First-principles data

Sc$_2$SiSe (11$\bar{2}$0) surface (R$\bar{3}$m), d$_{slab}$ = 7.6 Å / DFT-r2SCAN / vacuum work function 4.07 eV
In$_2$Au$_2$Sn (10$\bar{1}$1) surface (P$\bar{3}$m1), d$_{slab}$ = 10.1 Å / DFT (LDA) / vacuum work function 4.63 eV
TiMoC (11$\bar{2}$0) surface (R3m), d$_{slab}$ = 7.5 Å / DFT-HSE06 / vacuum work function 3.34 eV
RuNi$_4$Al$_5$ (100) surface (C2/m), d$_{slab}$ = 11.8 Å / DFT-r2SCAN / vacuum work function 4.34 eV
YZrCu$_2$Ga$_2$ (11$\bar{2}$0) surface (P$\bar{6}$m2), d$_{slab}$ = 6.4 Å / vdW-DF2 / vacuum work function 4.42 eV
Y$_5$Pd$_4$In (110) surface (P4/mmm), d$_{slab}$ = 9.9 Å / DFT-HSE06 / vacuum work function 3.18 eV
Rh$_4$CoNi$_5$ (110) surface (C2/m), d$_{slab}$ = 10.5 Å / DFT (LDA) / vacuum work function 4.88 eV
Au3Sn2Ge2 (C2/m), (001) surface, 12.5 Å film / r2SCAN+SOC / vacuum work function 4.56 eV
NiAu2Zn2, (001) film, about 11 Å thick (on the ordered crystal's own axes), with Li for the outermost Zn / DFT-r2SCAN / vacuum work function 3.21 eV
Al$_3$B$_2$P$_4$As (010) surface (Cm), d$_{slab}$ = 5.3 Å / DFT-PBEsol / vacuum work function 5.25 eV
Pt7Pd2 (P-31m), (0001) surface, 6.8 Å film / DFT-HSE06 / vacuum work function 6.03 eV
HfTiS$_4$, tantalum substitutional on hafnium (TaHf) in a sheet, 1 out of 6 / DFT-PBEsol (remark: doubtful) / vacuum work function 5.51 eV
Sr$_3$Al$_2$Ge$_2$ (010) surface (Immm), d$_{slab}$ = 4.8 Å / r2SCAN+rVV10 / vacuum work function 2.69 eV
Co7Ga3 (C2/m), (010) surface, 6.0 Å film / DFT-r2SCAN / vacuum work function 4.84 eV
La$_2$C$_2$O (010) surface (C2/c), d$_{slab}$ = 6.4 Å / DFT-PBEsol / vacuum work function 1.96 eV
TiMoSe$_4$ (C2/m), nanosheet, layer number N = 1 / rev-vdW-DF2 / vacuum work function 5.80 eV
LaCu$_2$GaGe (100) surface (P4/nmm), d$_{slab}$ = 6.3 Å / DFT-r2SCAN / vacuum work function 3.65 eV
orthorhombic CaVO3 (Pnma), (100) surface, 5.3 Å film / r2SCAN+D3(BJ) (remark: doubtful) / vacuum work function 2.65 eV
ZnInF6 (R-3), (11-20) surface, 13.2 Å film / DFT-PBEsol / vacuum work function 9.93 eV
HfZrTaS$_6$, nanosheet / r2SCAN+rVV10 / vacuum work function 5.24 eV
Sc$_5$RhAg$_4$ (101) surface (P4/mmm), d$_{slab}$ = 6.5 Å / optB88-vdW / vacuum work function 3.55 eV
tetragonal YC$_2$ (001) surface, d$_{slab}$ = 12.3 Å / DFT-r2SCAN / vacuum work function 4.21 eV
Au$_3$Cu (110) surface (Pmmm), d$_{slab}$ = 8.1 Å / DFT (LDA) / vacuum work function 5.38 eV
YPd2Si2 (I4/mmm), (100) surface, 6.1 Å film / DFT-HSE06 / vacuum work function 4.25 eV
Cu$_3$Si, slab model of the (0001) surface, thickness ≈ 8 Å, Pd substituted for the outermost Cu / r2SCAN-L (remark: doubtful) / vacuum work function 4.83 eV
CoMoP$_2$ (11$\bar{2}$0) surface (P6$_3$/mmc), d$_{slab}$ = 8.2 Å / DFT-PBEsol / vacuum work function 4.76 eV
Ca$_5$PdAu$_4$ (110) surface (P4/mmm), d$_{slab}$ = 7.5 Å / DFT-r2SCAN / vacuum work function 2.86 eV
TiNb$_2$Mo$_4$Al (10$\bar{1}$0) surface (R$\bar{3}$m), d$_{slab}$ = 6.5 Å / DFT-HSE06 / vacuum work function 3.96 eV
SrAgIn$_2$ (11$\bar{2}$0) surface (R$\bar{3}$m), d$_{slab}$ = 7.0 Å / optPBE-vdW / vacuum work function 3.73 eV
Ca$_8$Mg$_2$In (100) surface (Imm2), d$_{slab}$ = 8.2 Å / DFT-r2SCAN / vacuum work function 2.99 eV
Ag$_5$Cu$_3$ (100) surface (C2/m), d$_{slab}$ = 13.5 Å / v2-sregTM / vacuum work function 4.36 eV
Sc$_5$GeS$_4$ (100) surface (I4/m), d$_{slab}$ = 8.2 Å / r2SCAN+D3(BJ)-ATM / vacuum work function 3.03 eV